First-principles data

DFT-r2SCAN run on Hg2Mo2O7 [P2/c] finished: main component V_zz of the EFG tensor at Mo = 7.57 ×10²¹ V/m², η_Q(Mo) = 0.88, magnitude of the Mo quadrupole coupling constant = 4.03 MHz, position of the highest-frequency peak in the molybdenum NQR spectrum = 1.09 MHz
r²SCAN+rVV10 run on Y5HfSb6 [C2/m] finished: main component V_zz of the EFG tensor at Hf = 0.58 ×10²¹ V/m², η_Q(Hf) = 0.02, magnitude of the Hf quadrupole coupling constant = 46.9 MHz, position of the highest-frequency peak in the hafnium NQR spectrum = 10.1 MHz
DFT-r2SCAN run on Sc2Ti4Ga3C3 [C2/c] finished: main component V_zz of the EFG tensor at Sc = 2.53 ×10²¹ V/m², η_Q(Sc) = 0.14, magnitude of the Sc quadrupole coupling constant = 13.4 MHz, position of the highest-frequency peak in the scandium NQR spectrum = 2.88 MHz
DFT-r2SCAN run on Zr2Ni6Al [P-3m1] finished: main component V_zz of the EFG tensor at Zr = 1.64 ×10²¹ V/m², η_Q(Zr) = 0.00, magnitude of the Zr quadrupole coupling constant = 6.98 MHz, position of the highest-frequency peak in the zirconium NQR spectrum = 2.09 MHz, main component V_zz of the EFG tensor at Ni = -2.19 ×10²¹ V/m², η_Q(Ni) = 0.96
r²SCAN+rVV10 run on C12H17Cl2NO4 [P-1] finished: main component V_zz of the EFG tensor at N = -2.59 ×10²¹ V/m², η_Q(N) = 0.13, magnitude of the N quadrupole coupling constant = 1.28 MHz, position of the highest-frequency peak in the nitrogen NQR spectrum = 1.00 MHz
DFT-r2SCAN run on SrPt2Al3 [C2/m] finished: main component V_zz of the EFG tensor at Sr = 4.39 ×10²¹ V/m², η_Q(Sr) = 0.14, magnitude of the Sr quadrupole coupling constant = 32.4 MHz, position of the highest-frequency peak in the strontium NQR spectrum = 5.39 MHz
DFT-r2SCAN run on UTiO5 [C2/c] finished: main component V_zz of the EFG tensor at U = 51.4 ×10²¹ V/m², η_Q(U) = 0.21, main component V_zz of the EFG tensor at Ti = 7.76 ×10²¹ V/m², η_Q(Ti) = 0.39, magnitude of the Ti quadrupole coupling constant = 46.3 MHz, position of the highest-frequency peak in the titanium NQR spectrum = 9.77 MHz
r²SCAN+U+rVV10 run on Cs2RbNiBr6 [P-3m1] finished: main component V_zz of the EFG tensor at Br = 31.4 ×10²¹ V/m², η_Q(Br) = 0.01, magnitude of the Br quadrupole coupling constant = 234 MHz, position of the highest-frequency peak in the bromine NQR spectrum = 117 MHz
r²SCAN+rVV10 run on C4H12N2O8SeU [C2/m] finished: main component V_zz of the EFG tensor at U = 96.7 ×10²¹ V/m², η_Q(U) = 0.18, main component V_zz of the EFG tensor at Se = -33.4 ×10²¹ V/m², η_Q(Se) = 0.01
r²SCAN+rVV10 run on NaLiSn2Br6 [R3] finished: main component V_zz of the EFG tensor at Na = 0.179 ×10²¹ V/m², η_Q(Na) = 0.00, magnitude of the Na quadrupole coupling constant = 0.450 MHz, position of the highest-frequency peak in the sodium NQR spectrum = 0.225 MHz, main component V_zz of the EFG tensor at Li = 0.021 ×10²¹ V/m², η_Q(Li) = 0.00
DFT-r2SCAN run on HfNiGa4 [Cmcm] finished: main component V_zz of the EFG tensor at Hf = 15.5 ×10²¹ V/m², η_Q(Hf) = 0.80, magnitude of the Hf quadrupole coupling constant = 1263 MHz, position of the highest-frequency peak in the hafnium NQR spectrum = 252 MHz, main component V_zz of the EFG tensor at Ni = -1.65 ×10²¹ V/m², η_Q(Ni) = 0.14
DFT-r2SCAN run on TiFe3Ni12 [P4/mmm] finished: main component V_zz of the EFG tensor at Ti = -0.03 ×10²¹ V/m²
DFT-r2SCAN run on CeCuAl [P-62m] finished: main component V_zz of the EFG tensor at Al = 0.70 ×10²¹ V/m², η_Q(Al) = 0.52, magnitude of the Al quadrupole coupling constant = 2.48 MHz, position of the highest-frequency peak in the aluminum NQR spectrum = 0.710 MHz
DFT-r2SCAN run on Sc4MgSnC2 [P-6m2] finished: main component V_zz of the EFG tensor at Mg = -1.25 ×10²¹ V/m², η_Q(Mg) = 0.00, magnitude of the Mg quadrupole coupling constant = 5.99 MHz, position of the highest-frequency peak in the magnesium NQR spectrum = 1.80 MHz, main component V_zz of the EFG tensor at Sn = -36.7 ×10²¹ V/m², η_Q(Sn) = 0.00
DFT-r2SCAN run on PtRhSbO6 [P-31c] finished: main component V_zz of the EFG tensor at Rh = -3.52 ×10²¹ V/m², η_Q(Rh) = 0.00, main component V_zz of the EFG tensor at Sb = 5.79 ×10²¹ V/m², η_Q(Sb) = 0.00, magnitude of the Sb quadrupole coupling constant = 76.1 MHz, position of the highest-frequency peak in the antimony NQR spectrum = 22.8 MHz
DFT-r2SCAN run on Tb3Rh4Ge13 [Pm-3n] finished: main component V_zz of the EFG tensor at Rh = 2.65 ×10²¹ V/m², η_Q(Rh) = 0.00